r2SCAN+rVV10 predicts that CaFe2O4-type SrY2O4(100) covered by tetragonal TlInSe2(110) has a work of separation of 0.721 J/m^2, a minimum interfacial distance of 2.56 Å and an interface dipole barrier of 1.12 eV.
r2SCAN+rVV10 predicts that cubic SrTiO3(110) covered by B2 PrHg(110) (remark: this method failed a lab check: work of separation) has a work of separation of 2.15 J/m^2.
r2SCAN+rVV10 gives a vertical SnSe2/HgI2 heterostructure of monolayers a binding energy Eb of 9.38 meV/Å², an interlayer distance d of 3.62 Å and an interfacial dipole step ΔV of 0.0170 eV.
r2SCAN+rVV10 predicts that Pd(001) on SnO2(101) (rutile structure) (remark: this method failed a lab check: a work of adhesion's change between two substrates) has a work of separation of 1.92 J/m^2, a work of adhesion Wad (at most 2γ_metal) of 1.92 J/m^2 and an angle of contact of 94.8 degrees.
r2SCAN+rVV10 with HSE06 band edges predicts that Cm ScAl3N4(010) [wurtzite (11-20)] on I-42d CuGaSe2(103) has a valence-band offset (ScAl3N4 minus CuGaSe2) of -1.17 eV and a conduction-band offset (ScAl3N4 minus CuGaSe2) of 2.51 eV.
r2SCAN+rVV10 predicts that tetragonal TeO2(100) covered by cubic Nb3Ge(100) has a minimum interfacial distance of 1.84 Å and an interface dipole barrier of 0.166 eV.
an optimally tuned hybrid (PBE-based) predicts that tetragonal AgCuAl2Te4 (space group No. 82) has a tuned fraction of short-range exact exchange of 34.1 % and a quadratic spread of the Wannier function used to tune the functional of 3.15 Å².
r2SCAN predicts that Mo3Ga in contact with amorphous ZrO2 (remark: a learned potential made the glass) has a Φm,vac (separated metal slab) of 4.15 eV and a rigid work of separation of 1.81 J/m^2.